## In2O3 in the amorphous state, In atom (bonded to 5 O; 3.37 Å from the defect) at an O vacancy holding one H (charge +1; as H on metal; the missing O was bonded to 4 In; nearest metals In at 1.9 Å, In at 2.2 Å, In at 2.2 Å, In at 2.7 Å and In at 3.4 Å)
r²SCAN results
remark: not checked against measurements; a learned potential made the glass; without the cell's charged background, about 0.2 eV higher per unit of positive charge; with the core hole its sign may differ
initial-state contribution to the In 1s binding energy shift from the average over In atoms in the defect-free film: 0.39 eV
defect-induced initial-state shift in the In 1s binding energy of the same atom: 0.13 eV

## zinc-blende AlAs (#216), H_i-V_As complex, charge 0, C2v symmetry, local vibrational mode: the 7th highest of 7, mostly of atoms other than the defect's H, in a phonon gap
r²SCAN results
remark: the cell may be too small; may depend on the cell's size and k-points
squared amplitude of the normalised mass-weighted eigenvector on one Al atom at a distance of 1.83 Å from the defect H: 0.19
squared amplitude of the normalised mass-weighted eigenvector on one Al atom at a distance of 1.84 Å from the defect H: 0.19
modal KE fraction (nearby As, higher value of 2): 0.12
squared amplitude of the normalized mass-weighted eigenvector on a nearby As atom (smaller value of 2 such atoms): 0.12

## ZrCl3 at Al-terminated ZrAl3(110) (D0₂₃ phase)
optB88-vdW//rev-vdW-DF2 results
remark: the same calculation in rev-vdW-DF2 missed its lab check on binding energies
G_ads (harmonic), 10 Pa, 200 °C: -1.52 eV
G_ads (harmonic), 10 Pa, 300 °C: -1.25 eV
G_ads (harmonic), 10 Pa, 400 °C: -0.97 eV

## amorphous oxide of In and Ga in the atomic ratio 1:5, Ga atom (neighbours O at 1.79, 1.80, 1.85 and 1.95 Å; nearest metal Ga at 2.73 Å; 2.97 Å from the defect) at interstitial H (charge +1; as a hydroxyl; nearest metals Ga at 2.4 Å, In at 2.6 Å, Ga at 2.7 Å, Ga at 2.9 Å and Ga at 3.0 Å)
r²SCAN results
remark: not checked against measurements; a learned potential made the glass; without the cell's charged background, about 0.2 eV higher per unit of positive charge; with the core hole its sign may differ
initial-state contribution to the Ga 1s binding energy shift from the average over Ga atoms in the defect-free film: 0.02 eV
defect-induced initial-state shift in the Ga 1s binding energy of the same atom: 0.24 eV

## NiSi (#62), randomly placed Mg atoms on Si sites, 6.2 per 100 lattice sites, or 12% of the Si sites
LDA on PBEsol geometries results
remark: a cell changed shape, which a film might not allow
N(E_F): 0.24 states/(eV atom)

## β-Si3N4 (0001) slab with 6.0 surface NH2 and 6.0 surface NH per square nanometer, etch step (*N)2SiF2 + HF(g) + NH3(g) → (*N)SiF3 + *NH + NH3(g) (HF breaking the Si-N back bond, with NH3 as the proton's relay; once the site has reacted with 1 HF; the site also has a dative bond to *NH2), 1.50 nm² cell
r²SCAN+rVV10 results
remark: this method missed its lab check on barriers
activation energy E_a, referenced to the adsorbed state: 1.47 eV
TS energy relative to separated reactants: 0.02 eV
energy barrier of the back reaction from the adsorbed products: 1.15 eV

## monoclinic HfO2(001) between Ti3AlC(001) electrodes, O atom (bonded to 3 Hf at 1.98 to 2.13 Å; 3.4 Å from the defect's centre; 4.3 Å into the monoclinic HfO2(001) from the electrode's outer plane) at Nb on Hf's site (2.2 Å into the monoclinic HfO2(001) from the electrode's outer plane) in a stack
PBEsol ΔSCF on r²SCAN geometries results
remark: atoms' shifts narrowly missed their lab check; one small model of the interface; the stack's own moments are left out
defect-induced shift in the O 1s binding energy of the same atom: -0.77 eV
O 1s core-level shift in the initial-state approximation, with respect to the same atom in the absence of the defect: -0.81 eV
contribution of final-state screening to the oxygen 1s XPS shift compared with the same atom without the defect: 0.04 eV

## Rh (#225), adsorbed atomic Cl on the (111) surface, unreconstructed, with the B step (close-packed, with a triangular microfacet), on the vicinal (332) surface with terraces 12.3 Å wide, one Cl per 8.0 Å of step, with Cl at the step, bonded to 2 Rh of the step's edge
r²SCAN+rVV10 on rescaled PBEsol geometries results
remark: not checked against measurements; run without spin, though the metal is nearly magnetic
relative energy ΔE with respect to the most favorable terrace site: -0.18 eV

## reaction MoO(OH)Cl2* + H* → MoOCl2* + H2O* on Si-terminated Mo5Si3(110)
harmonic transition-state theory on optB88-vdW//rev-vdW-DF2 results
remark: the same calculation in rev-vdW-DF2 missed its lab check on barriers; a bond is so stretched that an adsorbate may be little more than its pieces; close to its periodic image, so may depend on the cell's size; the barrier may be far too high, as the path may not begin at the reactant's lowest pose; only an estimate, as no saddle converged
log10 of the forward rate coefficient in s⁻¹ per surface site at 200 °C, for unit coverages of the reactants: -7.7
log10 of the forward rate coefficient in s⁻¹ per surface site at 300 °C, for unit coverages of the reactants: -4.2
log10 of the forward rate coefficient in s⁻¹ per surface site at 400 °C, for unit coverages of the reactants: -1.6

## zinc-blende ZnTe, point defect Pb_Zn
r²SCAN+rVV10 results
net atomic charge of Pb from Bader analysis, defect charge state +2: 0.65 e
net atomic charge of Pb from Bader analysis, defect charge state +1: 0.65 e
net atomic charge of Pb from Bader analysis, defect charge state 0: 0.66 e

## V_O near the a-Al2O3/a-SiO2 interface, 0.5 Å into the amorphous Al2O3 from interface 2
TASK results
remark: one site in one model; shallow levels aren't counted; includes a wider rearrangement of the stack; a lower structure may be missing
energetically favored charge state with the Fermi level at the top of the valence band of amorphous Al2O3: 2 e

## a shorted capacitor of polar (Pca21) HfO2 (001) between Ta-ended TaC(111) electrodes, 8 cation planes thick, rock-salt TaC strained to fit the film, abrupt single-domain model, polarization counted from cubic fluorite
LDA on r²SCAN+rVV10 geometries results
remark: not checked against measurements
out-of-plane electric field E_film (negative if opposed to the polarization P): 4.4 MV/cm